When Mg₃CdAsSe₂I in P1 is calculated with HLE17, the electron effective mass is 0.23 electron masses. We ran r²SCAN on hexagonal SrNiO3 in P63/mmc and found that its electron effective mass is 1.37 electron masses. When Cu2I4BrCl in Pm is calculated with r²SCAN (remark: doubtful), the electron effective mass is 1.75 electron masses. When LaOAt in P4/nmm is calculated with rev-vdW-DF2, the electron effective mass is 0.94 electron masses. When CsLiAg₂Br₄ in I222 is calculated with EV93, the electron effective mass is 0.53 electron masses. We ran GGA-PBEsol on CuAgHgSiS₄ in I-4 and found that its electron effective mass is 0.11 electron masses. When a two-dimensional structure of Y₂CI₂ in R-3m (1L nanosheet) is calculated with r²SCAN+D3(BJ), the electron effective mass is 0.35 electron masses. We ran r²SCAN+D3(BJ) on HgMg₂S₂Te in P3m1 and found that its electron effective mass is 0.14 electron masses.